willemite-II N4Si3, (111) plane strained biaxially by -1.5%, remaining dimensions unchanged; DFT-PBE; mean distance to the nearest neighbour: 1.736 Å; shortest distance from Si to its first shell of neighbours: 1.734 Å; longest distance from Si to its first shell of neighbours: 1.744 Å
Cd2HgTe3 (space group #156), shear strain of +0.75% between the [1-100] and [11-20] directions; DFT-r2SCAN; mean distance to the nearest neighbour: 2.840 Å; shortest distance from Hg to its first shell of neighbours: 2.845 Å; longest distance from Hg to its first shell of neighbours: 2.847 Å
Cu3Sn (space group #225), using the Ge3Sn cell parameters; DFT-PBEsol; mean distance to the nearest neighbour: 2.974 Å; mean distance from the Cu site to its 8 nearest neighbours: 2.974 Å
Co8MoNb2Ta (space group #160), (0001) plane strained biaxially by +2%, remaining dimensions unchanged; DFT-PBEsol; mean distance to the nearest neighbour: 2.458 Å; shortest distance from Nb to its first shell of neighbours: 2.658 Å; longest distance from Nb to its first shell of neighbours: 2.994 Å
Cl2H4MgO2 (space group #12), using the H4FeO2Cl2 cell parameters; DFT-PBE; mean distance to the nearest neighbour: 1.376 Å; mean distance from the Mg site to its 2 nearest neighbours: 2.047 Å
Ag3Zn3SnGe (space group Pm), on the lattice of Pd3Zn3SnGe; DFT-PBEsol; mean distance to the nearest neighbour: 2.676 Å; mean distance from the Ag site to its 12 nearest neighbours: 2.786 Å
O3PbZr (space group #38), (001) plane strained biaxially by +3%, remaining dimensions unchanged; DFT-PBEsol; mean distance to the nearest neighbour: 2.113 Å; shortest distance from Zr to its first shell of neighbours: 2.034 Å; longest distance from Zr to its first shell of neighbours: 2.249 Å
N2PdTi (space group #194), using the CuTiN2 cell parameters; DFT-PBEsol; mean distance to the nearest neighbour: 2.079 Å; mean distance from the Pd site to its 6 nearest neighbours: 2.185 Å
NiPdPt2Si4 (space group #6), shear strain of +1.5% between the [001] and [100] directions; DFT-r2SCAN; mean distance to the nearest neighbour: 2.366 Å; shortest distance from Pd to its first shell of neighbours: 2.333 Å; longest distance from Pd to its first shell of neighbours: 2.862 Å
BiKLa (space group #139), shear strain of +4.5% between the [001] and [100] directions; DFT-PBE; mean distance to the nearest neighbour: 3.509 Å; shortest distance from Bi to its first shell of neighbours: 3.389 Å; longest distance from Bi to its first shell of neighbours: 3.923 Å
GaInO6Y2 (space group #187), using the Sc2InGaO6 cell parameters; DFT-PBEsol; mean distance to the nearest neighbour: 2.001 Å; mean distance from the Y site to its 6 nearest neighbours: 2.204 Å
Ge2SeSn2Te3 (space group #6), -2.25% [100] uniaxial strain, lateral dimensions fixed; rev-vdW-DF2; mean distance to the nearest neighbour: 2.754 Å; shortest distance from Se to its first shell of neighbours: 2.532 Å; longest distance from Se to its first shell of neighbours: 2.836 Å
Al3As2P (space group #44), +2% [100] uniaxial strain, lateral dimensions fixed; DFT-PBE; mean distance to the nearest neighbour: 2.433 Å; shortest distance from As to its first shell of neighbours: 2.486 Å; longest distance from As to its first shell of neighbours: 2.494 Å
WZ InP, +4.5% [0001] uniaxial strain, lateral dimensions fixed; DFT-PBE; mean distance to the nearest neighbour: 2.603 Å; shortest distance from P to its first shell of neighbours: 2.603 Å; longest distance from P to its first shell of neighbours: 2.663 Å
tetragonal BaO2 (space group #139), shear strain of +1.8% between the [001] and [100] directions; DFT-PBE; mean distance to the nearest neighbour: 1.903 Å; shortest distance from O to its first shell of neighbours: 1.499 Å; longest distance from O to its first shell of neighbours: 1.499 Å
Pd3Ta (space group #221), using the TaRh3 cell parameters; DFT-PBEsol; mean distance to the nearest neighbour: 2.720 Å; mean distance from the Pd site to its 12 nearest neighbours: 2.720 Å